Computed values

| crystal | space group | case | method | remark | result |
|---|---|---|---|---|---|
| gaseous W(NH2)2 | - | name: diamidotungsten | binary-encounter-Bethe (BEB) theory on G0W0 levels//ωB97X-D3(BJ) | not checked against measurements; a ground state's spin is unsure | ionization rate constant K_iz for Maxwellian electrons at T_e = 2 eV 1.3e-15 m³/s; ionization rate constant K_iz for Maxwellian electrons at T_e = 3 eV 6.7e-15 m³/s; ionization rate constant K_iz for Maxwellian electrons at T_e = 5 eV 3e-14 m³/s; ionization rate constant K_iz for Maxwellian electrons at T_e = 10 eV 1.2e-13 m³/s |
| inward diffusion of S at the Si-terminated (021) facet of C49-TiSi2 | - | axes a < c < b, 1.2 S atoms/nm², from its most stable site up to 2.37 Å deep to that 2.37 to 4.73 Å deep | BEEF-vdW on rescaled rev-vdW-DF2 geometries | not checked against measurements; the real surface would probably be partly covered by its own adatoms; a host atom moved far off its site; metastable, as a structure with a displaced host atom lies over 1 eV lower | overall activation energy (no ZPE) 2.84 eV |
| *CH3C(CH2)NCHCHNC(CH3)CH3 → *CH3C(CH3)NCHCHN + *CH3CCH2 on the Al-terminated (100) facet of NiAl | - | - | harmonic transition-state theory on RPBE//rev-vdW-DF2 | the barrier may be too low, as DFT didn't follow the whole path | log10(k_1/s⁻¹), forward step, T = 200 °C 6.8; log10(k_1/s⁻¹), forward step, T = 300 °C 8.0; log10(k_1/s⁻¹), forward step, T = 400 °C 8.9; lg(k_rev/s⁻¹) at 300 °C, site-normalised, unit coverages 4.1 |
| Al1 Ga3 P4 | P-43m | interstitial Fe atom, ordered structure, atoms exchanged with the bulk elements | rev-vdW-DF2 with HSE06 band edges | a lower state may be missing; not checked against measurements | midgap formation energy 2.51 eV; q minimizing the formation energy E_f(q) at E_F = E_g/2 above the VBM 1 e |
| Ge–O rupture in Ge(GeH3)2(OH)–OGeH3 by OH⁻ in aqueous medium (cluster model, native GeOx) | - | 3 additional explicit water molecules, 1 M etchant, associative mechanism | PBE0-D3(BJ)/SMD//B3LYP-D4 | this method missed its lab check | ΔG‡(25 °C, largest rise from reactants or any earlier minimum) 42.3 kJ mol⁻¹; log10 of the pseudo-first-order Eyring rate constant per bond in s⁻¹ at 25 °C and 1 mol/L etchant 5.4 |
| unmodified silver (111) | - | ordered monolayer of the thiol C6HF5S (R-SH → RS* + ½ H2, R = pentafluorophenyl), 3.47 × 10¹⁴ molecules/cm², 2 per cell | rev-vdW-DF2 | this kind of calculation missed its lab check; without the metal adatoms that real thiolates bind; such changes were mostly too negative | work-function modification Δϕ due to the coating 0.91 eV |
| activated complex of the gas-phase reaction in which Si2Cl6 silylates NbBr5 to yield Nb(SiCl3)Br4 and SiBrCl3 | - | on the singlet potential energy surface | ωB97X-D3(BJ) | - | breaking niobium–bromine bond distance 2.81 Å; Mayer bond order of the scissile niobium–bromine bond 0.50; scissile Si–Si bond length 2.72 Å; MBO of the breaking Si–Si bond 0.53; distance between the Nb and Si atoms of the bond being made 3.29 Å; Mayer bond order of the incipient Nb···Si bond 0.20 |
| bare rutile GeO2(110) | - | etch step CF4(g) → CF3 (on 1 O) + F (on 1 Ge) (CF4 breaking its C-F bond), 1.07 nm² cell | r2SCAN+rVV10 | sensitive to the slab's thickness; so low a frequency is only rough | lower bound on the magnitude of the TS imaginary frequency 172 cm^-1 |